Simulation summary

Boltzmann equation in r2SCAN+rVV10 predicts that CuAgAsP3 (space group P2_1/c) has a ⟨Γ/ω⟩ (phonon BTE, r2SCAN, 300 K) of 9.20 %. Boltzmann equation in r2SCAN+rVV10 gives copper vanadium telluride (space group I-4c2) (temperature: 300) a ⟨Γ/ω⟩ (phonon BTE, r2SCAN, 300 K) of 9.98 %. Boltzmann equation in r2SCAN predicts that KScVO4F (space group Pna2_1) (temperature: 300) has a ⟨Γ/ω⟩ (phonon BTE, r2SCAN, 300 K) of 4.40 % and a fractional contribution of intermode tunnelling to κ_ph at T = 300 K from the phonon Boltzmann equation in r2SCAN of 61.61 %. Boltzmann equation in r2SCAN+rVV10 gives RbTlIn2TeSe3 (space group C2) (temperature: 300) a ⟨Γ/ω⟩ (phonon BTE, r2SCAN, 300 K) of 10.60 %. Boltzmann equation in r2SCAN+rVV10 gives Tl2GaAlTe4 (space group I-42m) (temperature: 300) a ⟨Γ/ω⟩ (phonon BTE, r2SCAN, 300 K) of 8.39 %. Boltzmann equation in r2SCAN predicts that CsRbWO2F4 (space group Ama2) (temperature: 300) has a ⟨Γ/ω⟩ (phonon BTE, r2SCAN, 300 K) of 8.30 %. Boltzmann equation in r2SCAN predicts that CsNaV2O6 (space group C2/c) (temperature: 300) has a ⟨Γ/ω⟩ (phonon BTE, r2SCAN, 300 K) of 8.80 %. Boltzmann equation in r2SCAN predicts that Cu3V4WO16 (space group P-1) (temperature: 300) has a ⟨Γ/ω⟩ (phonon BTE, r2SCAN, 300 K) of 2.66 % and a fractional contribution of intermode tunnelling to κ_ph at T = 300 K from the phonon Boltzmann equation in r2SCAN of 30.33 %. Boltzmann equation in r2SCAN predicts that Ra3GaN3 (space group P6_3/m) (temperature: 300) has a ⟨Γ/ω⟩ (phonon BTE, r2SCAN, 300 K) of 3.06 % and a fractional contribution of intermode tunnelling to κ_ph at T = 300 K from the phonon Boltzmann equation in r2SCAN of 7.04 %. Boltzmann equation in r2SCAN+rVV10 predicts that Tl2ZnSiTe4 (space group I-42m) (temperature: 300) has a ⟨Γ/ω⟩ (phonon BTE, r2SCAN, 300 K) of 9.26 %. Boltzmann equation in r2SCAN gives MnGeO4 (space group Cmmm) (temperature: 300) a ⟨Γ/ω⟩ (phonon BTE, r2SCAN, 300 K) of 0.79 % and a fractional contribution of intermode tunnelling to κ_ph at T = 300 K from the phonon Boltzmann equation in r2SCAN of 0.71 %. Boltzmann equation in r2SCAN predicts that Mg2Mn2Al4Mo3O16 (space group P63mc) (temperature: 300) has a ⟨Γ/ω⟩ (phonon BTE, r2SCAN, 300 K) of 1.09 % and a fractional contribution of intermode tunnelling to κ_ph at T = 300 K from the phonon Boltzmann equation in r2SCAN of 5.42 %. Boltzmann equation in r2SCAN predicts that La3Ga2AlCr2O12 (space group I4_1/acd) (temperature: 300) has a ⟨Γ/ω⟩ (phonon BTE, r2SCAN, 300 K) of 1.22 % and a fractional contribution of intermode tunnelling to κ_ph at T = 300 K from the phonon Boltzmann equation in r2SCAN of 7.71 %. Boltzmann equation in r2SCAN gives Cs6Ti2O7 (space group P2_1/c) (temperature: 300) a ⟨Γ/ω⟩ (phonon BTE, r2SCAN, 300 K) of 9.67 %. Boltzmann equation in r2SCAN+rVV10 predicts that TlAgMn3Te4 (space group Ima2) (temperature: 300) has a ⟨Γ/ω⟩ (phonon BTE, r2SCAN, 300 K) of 6.71 % and a fractional contribution of intermode tunnelling to κ_ph at T = 300 K from the phonon Boltzmann equation in r2SCAN of 30.30 %. Boltzmann equation in r2SCAN predicts that CsBa2Br5 (space group Cmcm) (temperature: 300) has a ⟨Γ/ω⟩ (phonon BTE, r2SCAN, 300 K) of 6.27 %.